Calculated properties

According to DFT (r2SCAN), the sodium carbodiimide (010) surface (C2/m) (film thickness 14.8 Å) has an electron affinity of 1.1 eV.

At the DFT (r2SCAN) level, ScMo2Al4 (I4/mmm) shows a lattice constant a of 6.606 Å, a lattice constant c of 5.292 Å, a density of 4.958 g/cm³, a mean distance to the nearest neighbour of 2.644 Å and a mean distance from Al to its 9 nearest neighbours of 2.734 Å.

According to hybrid DFT (HSE06), a neutral Pd interstitial (Pd_i) in Gd1 K1 O3 Pd1 (C2/m) (36 atoms per supercell) has a calculated widest gap near the Fermi level of 1.438 eV, a calculated gap between filled and empty levels of 1.438 eV, a net spin moment of the cell of 42 μB and a largest spin moment on one atom of 6.932 μB.

At the r²SCAN+SOC level, a Pt atom occupying an Ir lattice site (Pt_Ir) in NiAs-type IrSb (on 1 of 24 sublattice sites) (remark: doubtful: it includes the strain energy of another functional's geometry) shows a substitution energy of -0.4 eV.

At the r²SCAN+rVV10 level, Pb6 S2 Se1 Te3 (C2/m) (remark: doubtful) shows an electron effective mass of 0.15 m_e.

According to SG4, a N atom occupying a S lattice site (N_S) (6-fold site) in Mg1 S8 Sr3 Y3 (R-3m) (on 1 of 16 sublattice sites) has a density of states within about 0.4 eV of the Fermi level of 0.137 states/eV per atom.

According to rVV10, a two-dimensional (2D) nanosheet of Pt1 Se4 Ti1 (C2/m) (2 monolayers) has an ionization potential of 5.5 eV.

At the hybrid DFT (HSE06) level, a Sn atom occupying a Ga lattice site (Sn_Ga) (next to 4 Sb) in ordered GaP0.2Sb0.8 (I-4) (on 1 of 20 sublattice sites) (remark: doubtful: it includes the strain energy of another functional's geometry) shows a substitution energy of 1.2 eV.

At the DFT (r2SCAN) level, Ru1 Se1 Te1 Zr6 (P-6) shows a density of states within about 0.4 eV of the Fermi level of 0.737 states/eV per atom, a shear modulus (Hill average) of 59.18 GPa, a Young's modulus (Hill average) of 153.1 GPa, an energy of mixing from Zr6RuTe2 and Zr6RuSe2 in the P-62m structure of -0.255 meV/atom, a Poisson's ratio (Hill average) of 0.293 and a longitudinal speed of sound in a polycrystal of 5.164 km/s.

According to hybrid DFT (HSE06), neutral antisite Ti on the As sublattice (Ti_As) (9-fold site) in As4 Ti4 Zr3 (Immm) (relative to the pure elements, supercell of 33 atoms) (remark: doubtful: it includes the strain energy of another functional's geometry) has a formation energy of 3.8 eV.

At the hybrid DFT (HSE06) level, an Ag atom occupying an Au lattice site (Ag_Au) (site 3 of 3) in Al1 Au4 Ga3 Sr2 (C222) (on 1 of 12 sublattice sites) shows a density of states within about 0.4 eV of the Fermi level of 0.352 states/eV per atom.

According to rVV10, a two-dimensional (2D) nanosheet of ordered InSe0.5S0.5 (P6_3mc) (4 monolayers) has an ionization potential of 5.7 eV.

At the hybrid DFT (HSE06) level, a Ru atom occupying a Mg lattice site (Ru_Mg) in geikielite (magnesium titanium trioxide) (on 1 of 8 sublattice sites) shows a substitution energy of 5.0 eV.

According to BEEF-vdW, V substituting for Ta in TaNb2AlB8 (P6/mmm) (1 in 4) has a density of states within about 0.4 eV of the Fermi level of 0.277 states/eV per atom.

According to DFT (r2SCAN), a Ca atom occupying a Li lattice site (Ca_Li) (9-fold site) in lithium monophosphide (P2_1/c) (on 1 of 32 sublattice sites) has a substitution energy of 0.3 eV.

At the M08-SO level, ordered CdS0.75Te0.25 (P-4m2) shows a calculated widest gap near the Fermi level of 2.829 eV and a calculated gap between filled and empty levels of 2.829 eV.

At the AM05 level, a Ga atom occupying an Al lattice site (Ga_Al) in Al2 In1 (P-3m1) (on 1 of 18 sublattice sites) (remark: doubtful: it includes the strain energy of another functional's geometry) shows a substitution energy of -0.1 eV.

According to DFT-PBEsol, the (11-20) surface of Al4N3P (P3m1) (4.9 Å film) has an ionization potential of 5.1 eV.

According to DFT-PBEsol, a Bi atom occupying a Te lattice site (Bi_Te) in Hf1 S2 Sn1 Te2 (Imma) (on 1 of 8 sublattice sites) has a substitution energy of 0.8 eV.

According to DFT-PBEsol, the B4 Ru1 W1 (11-20) surface (P-6m2) (film thickness 8.7 Å) has a work function of 4.8 eV.

According to DFT-PBEsol, the Ag2 Mg4 Sr1 (001) surface (P4_2/mnm) (film thickness 4.6 Å) has a surface energy of 0.8 J/m2.

According to PET-OMAD-S (machine-learned potential), the As3 Pd4 Sr2 (100) surface (I-4m2) (film thickness 8.5 Å) has a surface energy of 1.0 J/m2.

According to DFT (r2SCAN), a neutral F-site vacancy (V_F) (site 1 of 3) in F5 La1 Zn1 (C2/c) (relative to the pure elements, supercell of 28 atoms) has a formation energy of 6.2 eV.

According to DFT-PBEsol, the (100) surface of LaBiO2Te (I4mm) (8.1 Å film) has an ionization potential of 4.0 eV.